Calculated properties

compound  symmetry  system  functional  remark  result
monoclinic ZrHf3S7Te  Pm, No. 6  -  rVV10  -  density of states within about 0.4 eV of the Fermi level 0.155 states/eV per atom
HfIrGe  Pnma  (100) surface, 9.7 Å film  hybrid DFT (HSE06)  -  work function 3.1 eV
Pd4Cu3As  I4/mmm  neutral Pd-on-As antisite, 32-atom cell, from the pure elements  r2SCAN+SOC  doubtful: it includes the strain energy of another functional's geometry  formation energy 0.2 eV
Mn2Ga2S5  P-3m1  neutral S vacancy (6-fold site), 36-atom cell  PBEsol+DMFT  not the ground state  largest lasting moment of a d shell in the paramagnet 4.763 μB; largest instantaneous moment of a d shell 4.788 μB
tetragonal ordered Mg3In0.5Al0.5  P4/mmm, No. 123  neutral V_In, 32-atom cell, from the pure elements  r2SCAN+rVV10  doubtful: it includes the strain energy of another functional's geometry  formation energy 1.4 eV
FeSi-type AlPt  -  Ru_Pt, 1 in 16  DFT (PBEsol)  -  substitution energy 1.4 eV
orthorhombic AgLaSrSSe2  Cmcm, No. 63  As_Se, 1 in 12  hybrid DFT (HSE06)  doubtful  calculated widest gap near the Fermi level 1.444 eV; net spin moment of the cell 1 μB; largest spin moment on one atom 0.376 μB
orthorhombic Zn3Pt4ScSr2  C222, No. 21  Al_Zn (5-fold site), 1 in 9  hybrid DFT (HSE06)  doubtful: it includes the strain energy of another functional's geometry  substitution energy -1.0 eV